Relaxed structures from a DFT study of O on C's site next to Ti on Si's site in SiC (P63mc)

They can include metastable forms and reference structures, such as a clean host or a free molecule. Learned potentials proposed many of the starting structures, and made any amorphous part.

A periodic cell (C199OSi199Ti), relaxed in HSE06:
400
Lattice="15.3642 0 0 -7.6821 13.3058 0 0 0 20.1129" pbc="T T T"
Si 3.071 -0.001 0.001
Si 6.144 -0.001 0.001
Si 1.534 2.66 -0.001
Si 4.607 2.661 0.002
Si -0.002 5.321 -0.001
Si 3.072 5.322 0.002
Si 6.145 5.322 0.001
Si -1.538 7.983 0.001
Si 1.535 7.982 0.002
Si 4.608 7.983 0.001
Si 7.68 7.983 -0.001
Si 10.752 7.983 -0.001
Si -3.075 10.644 0.003
Si -0.002 10.644 0.001
Si 9.216 10.643 -0.001
C 1.53 2.659 1.884
C 4.601 2.659 1.888
C 7.672 2.659 1.882
C 10.739 2.66 1.868
C 13.816 2.655 1.876
C -0.006 5.318 1.884
C 3.067 5.319 1.888
C 6.14 5.32 1.888
C 9.211 5.32 1.882
C 12.284 5.32 1.879
C -1.541 7.98 1.886
C 1.531 7.978 1.888
C 4.604 7.98 1.888
C 7.677 7.981 1.886
C 10.749 7.981 1.885
C -3.077 10.642 1.889
C -0.006 10.64 1.887
C 3.066 10.637 1.882
C 6.14 10.64 1.882
C 9.213 10.641 1.885
C -4.615 13.304 1.886
C -1.543 13.303 1.887
C 1.528 13.301 1.878
C 4.6 13.294 1.868
C 7.676 13.301 1.879
Si -0.008 1.769 2.503
Si 3.064 1.771 2.516
Si 6.136 1.772 2.514
Si 9.206 1.769 2.504
Si 12.269 1.761 2.482
Si -1.545 4.431 2.503
Si 1.529 4.431 2.514
Si 4.603 4.433 2.517
Si 7.676 4.432 2.513
Si 10.747 4.431 2.505
Si -3.079 7.094 2.511
Si -0.007 7.091 2.516
Si 3.067 7.092 2.517
Si 6.141 7.094 2.515
Si 9.213 7.093 2.513
Si -4.615 9.755 2.514
Si -1.543 9.753 2.517
Si 1.529 9.751 2.514
Si 4.603 9.754 2.513
Si 7.676 9.755 2.513
Si -6.151 12.415 2.511
Si -3.08 12.416 2.517
Si -0.008 12.414 2.513
Si 3.062 12.411 2.504
Si 6.138 12.414 2.505
C 12.247 1.749 4.353
C -0.017 1.767 4.392
C 3.057 1.771 4.408
C 6.13 1.77 4.407
C 9.195 1.765 4.393
C -1.551 4.425 4.392
C 1.527 4.43 4.406
C 4.6 4.432 4.411
C 7.673 4.431 4.405
C 10.744 4.429 4.397
C -3.081 7.094 4.401
C -0.011 7.085 4.408
C 3.065 7.09 4.411
C 6.139 7.093 4.408
C 9.212 7.092 4.405
C -1.546 9.749 4.411
C 1.525 9.746 4.407
C -4.617 9.754 4.406
C 4.601 9.752 4.405
C 7.675 9.754 4.405
C -6.152 12.414 4.401
C -3.085 12.415 4.411
C -0.014 12.411 4.405
C 3.053 12.404 4.393
C 6.135 12.413 4.397
Si 3.059 -0.001 5.032
Si 10.731 2.648 5.002
Si 13.777 2.632 4.959
Si 1.515 2.659 5.028
Si 4.593 2.657 5.03
Si 7.666 2.656 5.023
Si -0.013 5.305 5.028
Si 3.062 5.317 5.033
Si 6.138 5.319 5.028
Si 9.211 5.318 5.024
Si 12.283 5.32 5.014
Si -1.544 7.973 5.032
Si 1.525 7.972 5.03
Si 4.602 7.979 5.028
Si 7.676 7.981 5.027
Si 10.749 7.98 5.026
Si -3.082 10.64 5.031
Si -0.01 10.637 5.028
Si 3.06 10.634 5.023
Si 6.138 10.641 5.024
Si 9.212 10.641 5.026
Si -1.549 13.302 5.028
Si 1.521 13.297 5.019
Si 4.586 13.292 5.002
Si 7.675 13.3 5.014
C 13.71 2.594 6.801
C 3.055 0.003 6.925
C 10.714 2.646 6.885
C 1.502 2.663 6.918
C 4.587 2.659 6.918
C 7.661 2.656 6.909
C -0.016 5.292 6.918
C 3.063 5.317 6.925
C 6.139 5.32 6.915
C 9.213 5.319 6.912
C 12.284 5.324 6.898
C -1.543 7.967 6.925
C 1.524 7.966 6.918
C 4.604 7.98 6.915
C 7.679 7.982 6.914
C 10.75 7.981 6.913
C -3.081 10.64 6.919
C -0.01 10.636 6.915
C 3.058 10.63 6.909
C 6.14 10.642 6.912
C 9.214 10.642 6.913
C -1.55 13.302 6.915
C 1.519 13.296 6.906
C 4.576 13.278 6.885
C 7.68 13.299 6.898
Si -0.145 3.465 7.449
Si 13.797 0.839 7.488
Si 1.515 0.905 7.549
Si 4.597 0.886 7.545
Si 7.67 0.883 7.54
Si 10.738 0.877 7.527
Si 3.048 3.544 7.549
Si 6.132 3.546 7.542
Si 9.197 3.543 7.536
Si 12.234 3.547 7.488
Si -1.532 6.183 7.549
Si 1.52 6.19 7.549
Si 4.606 6.208 7.545
Si 7.679 6.208 7.542
Si 10.751 6.208 7.54
Si -3.076 8.863 7.545
Si -0.007 8.861 7.545
Si 3.064 8.86 7.542
Si 6.143 8.869 7.542
Si 9.217 8.87 7.542
Si -4.618 11.533 7.545
Si -1.544 11.528 7.544
Si 1.527 11.524 7.54
Si 4.594 11.516 7.536
Si 7.679 11.53 7.54
C 13.828 0.785 9.364
C 4.609 0.893 9.44
C 7.678 0.887 9.432
C 10.749 0.884 9.419
C 9.208 3.547 9.427
C 3.116 3.566 9.448
C 6.156 3.553 9.435
C 12.203 3.6 9.364
C 1.574 6.238 9.448
C 4.629 6.221 9.438
C 7.692 6.214 9.434
C 10.762 6.224 9.433
C -3.062 8.861 9.439
C 0.005 8.868 9.44
C 3.082 8.877 9.435
C 6.154 8.877 9.434
C 9.225 8.875 9.435
C -4.613 11.546 9.439
C -1.537 11.532 9.436
C 1.534 11.529 9.432
C 4.602 11.524 9.427
C 7.698 11.531 9.433
C 1.51 0.96 9.455
C -1.487 6.151 9.455
Ti -1.399 2.741 9.685
Si 10.749 2.658 10.04
O 0.398 3.779 9.952
Si 4.604 13.303 10.04
Si 3.072 0.019 10.069
Si 6.147 0 10.059
Si 9.217 -0.001 10.05
Si 15.362 -0.001 10.062
Si 4.641 2.664 10.067
Si 7.686 2.661 10.056
Si 3.109 5.343 10.072
Si 6.161 5.327 10.058
Si 9.227 5.322 10.052
Si 12.289 5.322 10.062
Si -4.607 7.988 10.06
Si -1.521 7.974 10.069
Si 1.554 8.01 10.067
Si 4.621 7.994 10.058
Si 7.689 7.988 10.056
Si -6.141 10.645 10.06
Si -3.069 10.647 10.059
Si 0 10.646 10.059
Si 3.074 10.648 10.056
Si 6.15 10.653 10.052
Si 1.675 2.694 10.182
Si 0.097 5.426 10.182
C 0.011 0.007 11.944
C 6.153 0.003 11.945
C 9.228 0.005 11.936
C 12.307 0.012 11.925
C -1.484 2.692 11.905
C 7.696 2.664 11.942
C 10.773 2.669 11.925
C -3.062 5.329 11.943
C 6.158 5.327 11.944
C 9.229 5.326 11.939
C -4.602 7.988 11.945
C 4.619 7.992 11.944
C 7.69 7.988 11.942
C -6.138 10.649 11.945
C -3.068 10.648 11.944
C 0.006 10.65 11.945
C 3.082 10.656 11.942
C 6.154 10.652 11.939
C 3.083 0.005 11.953
C 1.597 2.658 12.021
C 4.63 2.663 11.955
C 3.09 5.333 11.955
C 0.027 5.376 12.021
C -1.527 7.99 11.953
C 1.548 8.001 11.955
Si 12.343 1.804 12.523
Si 0.006 1.792 12.565
Si 3.112 1.765 12.618
Si 6.165 1.777 12.577
Si 9.239 1.78 12.564
Si -1.518 4.432 12.565
Si 4.627 4.439 12.582
Si 7.695 4.438 12.571
Si 10.768 4.438 12.565
Si 1.563 4.451 12.616
Si -3.066 7.1 12.576
Si 0.012 7.135 12.618
Si 3.085 7.11 12.582
Si 6.155 7.102 12.573
Si 9.226 7.1 12.571
Si -4.604 9.761 12.575
Si -1.532 9.766 12.576
Si 1.548 9.774 12.578
Si 4.618 9.768 12.571
Si 7.689 9.763 12.571
Si -6.14 12.424 12.576
Si -3.064 12.419 12.576
Si 0.01 12.425 12.571
Si 3.088 12.434 12.564
Si 6.155 12.429 12.565
C 12.307 1.783 14.439
C 0.015 1.778 14.466
C 3.095 1.772 14.494
C 6.158 1.777 14.468
C 9.23 1.779 14.456
C -1.526 4.447 14.466
C 1.55 4.444 14.492
C 4.619 4.438 14.472
C 7.69 4.439 14.462
C 10.764 4.44 14.458
C -3.065 7.103 14.467
C 0.009 7.117 14.494
C 3.08 7.103 14.472
C 6.152 7.1 14.464
C 9.225 7.1 14.462
C -4.603 9.761 14.466
C -1.531 9.764 14.467
C 1.544 9.767 14.468
C 4.616 9.763 14.462
C 7.688 9.762 14.462
C -6.137 12.423 14.467
C -3.065 12.421 14.467
C 0.008 12.424 14.463
C 3.083 12.427 14.456
C 6.154 12.424 14.458
Si 0.007 0.007 15.083
Si 6.154 0.002 15.087
Si 9.228 0.006 15.079
Si 12.301 0.013 15.071
Si -1.526 2.667 15.074
Si 1.547 2.661 15.095
Si 4.626 2.664 15.099
Si 7.695 2.664 15.083
Si 10.771 2.664 15.071
Si -3.064 5.326 15.083
Si 0.005 5.332 15.095
Si 3.085 5.33 15.099
Si 6.155 5.326 15.087
Si 9.228 5.325 15.082
Si -4.604 7.987 15.086
Si -1.534 7.993 15.097
Si 1.547 7.996 15.099
Si 4.617 7.99 15.087
Si 7.689 7.988 15.084
Si -6.14 10.648 15.086
Si -3.068 10.648 15.089
Si 0.006 10.651 15.087
Si 3.081 10.654 15.083
Si 6.152 10.651 15.082
Si -4.6 13.303 15.097
C 0.004 0.001 16.97
C 6.149 0.001 16.972
C 9.222 0.002 16.966
C 12.296 0.004 16.961
C -1.532 2.664 16.965
C 1.542 2.663 16.978
C 4.617 2.664 16.98
C 7.687 2.663 16.968
C 10.761 2.663 16.961
C -3.07 5.326 16.97
C 0.004 5.327 16.978
C 3.08 5.327 16.981
C 6.151 5.325 16.973
C 9.222 5.325 16.967
C -4.607 7.986 16.972
C -1.536 7.988 16.979
C 1.543 7.989 16.98
C 4.614 7.987 16.973
C 7.686 7.986 16.97
C -6.143 10.646 16.972
C -3.071 10.646 16.974
C 0.002 10.647 16.972
C 3.077 10.648 16.968
C 6.15 10.647 16.967
C -4.605 13.304 16.979
Si 1.539 0.887 17.602
Si 4.613 0.888 17.604
Si 7.685 0.889 17.597
Si 10.759 0.889 17.59
Si 13.831 0.89 17.592
Si 0.002 3.55 17.599
Si 9.223 3.55 17.592
Si 12.295 3.55 17.592
Si 3.077 3.55 17.605
Si 6.152 3.551 17.603
Si -1.535 6.212 17.602
Si 1.54 6.213 17.605
Si 4.615 6.213 17.604
Si 7.686 6.211 17.599
Si 10.757 6.211 17.598
Si -3.072 8.873 17.604
Si 0.002 8.874 17.604
Si 3.078 8.875 17.603
Si 6.149 8.873 17.599
Si 9.221 8.872 17.6
Si -4.607 11.531 17.604
Si -1.534 11.533 17.602
Si 1.539 11.534 17.597
Si 4.613 11.535 17.592
Si 7.684 11.533 17.598
C 1.535 0.886 19.492
C 4.608 0.887 19.495
C 7.68 0.887 19.489
C 10.752 0.886 19.482
C 13.826 0.885 19.484
C -0.002 3.547 19.49
C 3.072 3.548 19.495
C 6.144 3.549 19.493
C 9.215 3.549 19.483
C 12.289 3.548 19.484
C -1.538 6.209 19.492
C 1.536 6.209 19.495
C 4.609 6.21 19.495
C 7.681 6.21 19.491
C 10.752 6.21 19.489
C -3.075 8.871 19.495
C -0.001 8.87 19.495
C 3.073 8.869 19.493
C 6.145 8.87 19.491
C 9.217 8.87 19.491
C -4.61 11.53 19.495
C -1.538 11.531 19.493
C 1.535 11.53 19.489
C 4.608 11.528 19.483
C 7.681 11.53 19.489
Si 9.216 -0.001 20.106
Si 7.679 2.661 20.109
Si 10.749 2.661 20.099
Si 13.824 2.659 20.104
Si 9.216 5.322 20.109
Si 12.288 5.321 20.108
Si 3.071 10.643 20.109
Si 6.143 10.643 20.109
Si 4.606 13.301 20.099
Si 7.679 13.304 20.108

A periodic cell (C199OSi199Ti, charge +2), relaxed in DD-r2SCAN (15.1% exact exchange):
400
Lattice="15.3472 0 0 -7.6736 13.2911 0 0 0 20.0951" pbc="T T T"
Si 0 0.001 -0.002
Si 9.207 0 -0.001
Si 12.277 0.001 0
Si 7.674 2.658 -0.002
Si 10.743 2.658 0
Si -3.069 5.317 -0.002
Si 9.208 5.317 -0.001
Si 7.674 7.975 -0.002
Si 3.069 10.633 -0.002
Si 6.139 10.633 -0.001
C 0.001 0.002 1.886
C 3.07 0.001 1.884
C 6.139 0 1.884
C 9.209 0.001 1.884
C 12.279 0.003 1.889
C -1.533 2.66 1.888
C 1.536 2.659 1.886
C 4.605 2.659 1.883
C 7.675 2.659 1.884
C 10.746 2.658 1.889
C -3.068 5.317 1.886
C 0.001 5.317 1.886
C 3.071 5.318 1.883
C 6.14 5.317 1.883
C 9.21 5.317 1.884
C -4.603 7.975 1.883
C -1.534 7.975 1.884
C 1.536 7.976 1.883
C 4.605 7.976 1.883
C 7.675 7.976 1.884
C -6.138 10.634 1.883
C -3.069 10.633 1.883
C 0 10.634 1.884
C 3.07 10.634 1.884
C 6.14 10.634 1.884
Si 0.001 1.773 2.507
Si 3.073 1.772 2.505
Si 6.141 1.772 2.508
Si 9.209 1.772 2.509
Si 12.281 1.774 2.513
Si -1.534 4.431 2.507
Si 1.539 4.433 2.502
Si 4.607 4.432 2.506
Si 7.675 4.431 2.509
Si 10.743 4.432 2.509
Si -3.069 7.091 2.507
Si 0.001 7.092 2.505
Si 3.072 7.091 2.506
Si 6.14 7.09 2.509
Si 9.209 7.089 2.509
Si -4.604 9.747 2.508
Si -1.534 9.749 2.508
Si 1.535 9.749 2.508
Si 4.605 9.748 2.509
Si 7.674 9.747 2.509
Si -6.137 12.404 2.507
Si -3.068 12.405 2.508
Si 0 12.406 2.509
Si 3.069 12.406 2.509
Si 6.139 12.405 2.509
C 0.003 1.775 4.412
C 3.074 1.772 4.403
C 6.142 1.772 4.401
C 9.211 1.772 4.402
C 12.286 1.777 4.42
C -1.531 4.432 4.412
C 1.54 4.434 4.401
C 4.608 4.432 4.4
C 7.676 4.431 4.402
C 10.745 4.431 4.403
C -3.068 7.09 4.402
C 0.002 7.093 4.403
C 3.072 7.092 4.4
C 6.141 7.09 4.401
C 9.21 7.089 4.402
C -4.603 9.748 4.401
C -1.534 9.748 4.402
C 1.536 9.75 4.401
C 4.605 9.749 4.402
C 7.674 9.748 4.402
C -6.137 12.406 4.402
C -3.069 12.406 4.402
C 0 12.406 4.402
C 3.07 12.408 4.402
C 6.14 12.407 4.403
Si 6.14 0 5.019
Si 9.208 0 5.02
Si -1.527 2.663 5.018
Si 1.547 2.66 4.996
Si 4.613 2.66 5.014
Si 7.676 2.659 5.018
Si 10.739 2.66 5.019
Si -3.074 5.322 5.014
Si 0.007 5.326 4.996
Si 3.08 5.323 5.011
Si 6.144 5.319 5.018
Si 9.208 5.319 5.02
Si -4.606 7.977 5.018
Si -1.536 7.979 5.017
Si 1.54 7.982 5.014
Si 4.609 7.978 5.018
Si 7.675 7.976 5.02
Si -6.138 10.631 5.018
Si -3.07 10.633 5.019
Si 0 10.635 5.019
Si 3.071 10.635 5.018
Si 6.14 10.632 5.02
Si -7.671 13.285 5.014
Si -4.602 13.288 5.017
Si 4.604 13.287 5.019
C 3.069 0.003 6.908
C 6.138 0 6.906
C 9.207 -0.001 6.907
C 12.274 0.001 6.906
C 1.552 2.663 6.914
C 4.611 2.659 6.904
C 7.675 2.657 6.905
C 10.742 2.655 6.906
C -3.069 5.321 6.906
C 0.013 5.329 6.914
C 3.078 5.322 6.905
C 6.143 5.318 6.906
C 9.211 5.316 6.908
C -4.603 7.976 6.905
C -1.533 7.973 6.908
C 1.538 7.981 6.904
C 4.607 7.978 6.906
C 7.676 7.976 6.907
C -6.137 10.633 6.905
C -3.07 10.633 6.907
C -0.001 10.633 6.906
C 3.069 10.635 6.905
C 6.14 10.635 6.908
C -7.67 13.29 6.906
C -1.512 2.672 6.988
Si 0.048 3.572 7.393
Si 13.811 0.848 7.53
Si 1.536 0.877 7.521
Si 4.608 0.886 7.531
Si 7.672 0.885 7.535
Si 10.736 0.882 7.536
Si 6.147 3.547 7.531
Si 9.202 3.546 7.536
Si 3.099 3.557 7.52
Si 12.244 3.562 7.53
Si -1.542 6.209 7.521
Si 1.56 6.222 7.52
Si 4.618 6.211 7.531
Si 7.676 6.206 7.534
Si 10.737 6.21 7.534
Si -3.072 8.862 7.532
Si 0.001 8.865 7.531
Si 3.076 8.867 7.531
Si 6.143 8.862 7.534
Si 9.208 8.861 7.534
Si -4.605 11.516 7.532
Si -1.535 11.519 7.534
Si 1.533 11.518 7.535
Si 4.602 11.514 7.536
Si 7.676 11.51 7.534
C 13.795 0.794 9.41
C 1.508 0.915 9.418
C 4.599 0.889 9.424
C 7.666 0.885 9.426
C 10.731 0.879 9.427
C 6.139 3.549 9.423
C 9.19 3.543 9.427
C 3.086 3.56 9.416
C 12.189 3.576 9.41
O 0.19 3.654 9.357
C -1.523 6.166 9.418
C 1.557 6.21 9.416
C 4.612 6.208 9.423
C 7.675 6.205 9.425
C 10.739 6.212 9.426
C -3.069 8.854 9.424
C 0 8.855 9.424
C 3.073 8.859 9.423
C 6.142 8.862 9.425
C 9.209 8.861 9.425
C -4.61 11.523 9.424
C -1.538 11.517 9.425
C 1.529 11.514 9.426
C 4.594 11.504 9.427
C 7.679 11.511 9.426
Ti -1.497 2.68 9.952
Si 6.146 5.32 10.05
Si 4.61 7.98 10.05
Si 7.674 7.976 10.05
Si -3.069 10.633 10.049
Si -0.005 10.634 10.049
Si -1.536 13.287 10.049
Si 1.67 2.625 10.073
Si 10.701 2.643 10.06
Si 4.63 2.654 10.052
Si 7.665 2.654 10.052
Si 3.097 5.333 10.057
Si 9.202 5.317 10.051
Si 12.253 5.328 10.065
Si 0.039 5.451 10.073
Si -1.535 7.985 10.052
Si 1.544 7.999 10.052
Si 10.738 7.98 10.052
Si 3.061 10.628 10.052
Si 6.136 10.628 10.051
Si 9.21 10.626 10.052
Si -4.596 13.286 10.052
Si 1.52 13.283 10.051
Si 4.57 13.263 10.06
Si 7.671 13.264 10.065
C 3.063 0.001 11.928
C 1.517 2.671 11.906
C 4.601 2.659 11.929
C 7.667 2.657 11.933
C 10.731 2.655 11.935
C 0.002 5.296 11.906
C 3.073 5.319 11.93
C 6.139 5.317 11.931
C 9.206 5.316 11.932
C 12.271 5.318 11.935
C -1.538 7.969 11.928
C 1.534 7.972 11.929
C 4.604 7.975 11.931
C 7.673 7.975 11.931
C 10.741 7.975 11.933
C -3.073 10.631 11.93
C -0.004 10.63 11.931
C 3.065 10.629 11.933
C 6.137 10.632 11.932
C 9.207 10.631 11.933
C -1.54 13.29 11.931
C 1.528 13.288 11.933
C 4.595 13.283 11.935
C 7.672 13.285 11.935
C 13.804 2.654 11.951
Si -0.008 1.757 12.564
Si 3.079 1.765 12.563
Si 6.139 1.768 12.566
Si 9.196 1.767 12.569
Si 12.256 1.76 12.563
Si -1.552 4.432 12.564
Si 1.548 4.438 12.566
Si 4.611 4.432 12.566
Si 7.672 4.429 12.565
Si 10.732 4.428 12.568
Si -3.078 7.093 12.568
Si -0.001 7.101 12.563
Si 3.074 7.094 12.566
Si 6.14 7.09 12.564
Si 9.205 7.088 12.565
Si -4.607 9.746 12.566
Si -1.538 9.749 12.564
Si 1.531 9.749 12.566
Si 4.602 9.746 12.565
Si 7.671 9.744 12.565
Si -6.14 12.396 12.568
Si -3.07 12.402 12.564
Si -0.005 12.402 12.565
Si 3.058 12.398 12.569
Si 6.131 12.397 12.568
C 0.001 1.771 14.445
C 3.063 1.774 14.443
C 12.272 1.769 14.449
C -1.535 4.432 14.445
C 1.533 4.43 14.443
C 4.603 4.431 14.449
C -0.002 7.082 14.443
C 3.069 7.088 14.449
C -1.537 9.744 14.449
C -3.073 12.405 14.449
C 6.135 1.771 14.451
C 9.203 1.77 14.453
C 7.672 4.429 14.451
C 10.741 4.429 14.451
C -3.072 7.088 14.451
C 6.138 7.088 14.45
C 9.207 7.088 14.451
C -4.606 9.746 14.451
C 1.532 9.744 14.451
C 4.602 9.746 14.451
C 7.672 9.746 14.451
C -6.141 12.403 14.451
C -0.004 12.403 14.451
C 3.065 12.403 14.453
C 6.136 12.405 14.451
Si 1.532 2.658 15.075
Si 4.604 2.659 15.073
Si 7.67 2.658 15.076
Si 10.737 2.656 15.076
Si 13.808 2.656 15.07
Si -0.002 5.315 15.075
Si 3.071 5.318 15.074
Si 6.139 5.317 15.075
Si 9.205 5.316 15.076
Si 12.273 5.317 15.075
Si -1.539 7.974 15.073
Si 1.535 7.974 15.073
Si 4.605 7.975 15.075
Si 7.672 7.974 15.075
Si 10.739 7.975 15.076
Si -3.072 10.631 15.074
Si -0.003 10.632 15.075
Si 3.067 10.631 15.076
Si 6.137 10.631 15.076
Si 9.206 10.63 15.076
Si -4.607 13.288 15.073
Si -1.537 13.29 15.075
Si 1.53 13.289 15.077
Si 4.6 13.288 15.076
Si 7.671 13.287 15.075
C -0.002 0.001 16.955
C 3.068 0.001 16.954
C 6.137 0 16.955
C 9.206 -0.001 16.957
C 12.276 0 16.956
C -1.536 2.658 16.951
C 1.533 2.659 16.953
C 4.602 2.658 16.954
C 7.672 2.658 16.957
C 10.742 2.657 16.956
C -3.07 5.315 16.955
C -0.001 5.315 16.953
C 3.068 5.316 16.954
C 6.138 5.316 16.955
C 9.207 5.316 16.956
C -4.605 7.974 16.956
C -1.535 7.973 16.954
C 1.533 7.973 16.954
C 4.603 7.974 16.955
C 7.673 7.974 16.956
C -6.14 10.633 16.956
C -3.07 10.633 16.955
C -0.002 10.632 16.955
C 3.068 10.632 16.957
C 6.137 10.633 16.956
Si 1.533 0.886 17.584
Si 4.603 0.886 17.584
Si 7.672 0.886 17.586
Si 10.741 0.885 17.586
Si 13.81 0.886 17.584
Si -0.002 3.543 17.583
Si 3.069 3.544 17.584
Si 6.138 3.544 17.584
Si 9.207 3.544 17.586
Si 12.276 3.543 17.584
Si -1.536 6.202 17.584
Si 1.534 6.203 17.584
Si 4.604 6.203 17.584
Si 7.673 6.203 17.585
Si 10.742 6.202 17.585
Si -3.071 8.861 17.584
Si -0.001 8.861 17.584
Si 3.069 8.86 17.584
Si 6.138 8.861 17.585
Si 9.207 8.86 17.585
Si -4.605 11.519 17.584
Si -1.536 11.519 17.585
Si 1.533 11.518 17.586
Si 4.603 11.518 17.586
Si 7.672 11.518 17.585
C 1.534 0.887 19.474
C 4.604 0.886 19.473
C 7.673 0.886 19.474
C 10.743 0.886 19.476
C 13.812 0.887 19.475
C 0 3.544 19.474
C 3.069 3.544 19.473
C 6.138 3.544 19.474
C 9.209 3.544 19.476
C 12.278 3.544 19.475
C -1.535 6.202 19.474
C 1.534 6.202 19.473
C 4.604 6.203 19.473
C 7.674 6.203 19.474
C 10.744 6.202 19.475
C -3.069 8.861 19.473
C 0 8.861 19.473
C 3.069 8.861 19.474
C 6.139 8.861 19.474
C 9.208 8.861 19.474
C -4.604 11.52 19.473
C -1.535 11.519 19.474
C 1.534 11.519 19.474
C 4.604 11.52 19.476
C 7.673 11.52 19.475
Si 3.07 0 20.092
Si 6.139 0 20.093
Si -1.535 2.658 20.093
Si 1.535 2.658 20.092
Si 4.605 2.658 20.092
Si 0 5.317 20.092
Si 3.07 5.317 20.091
Si 6.139 5.317 20.093
Si -4.604 7.975 20.093
Si -1.535 7.976 20.092
Si 1.535 7.976 20.092
Si 4.604 7.975 20.093
Si -6.139 10.633 20.093
Si -3.069 10.633 20.093
Si 0 10.633 20.093
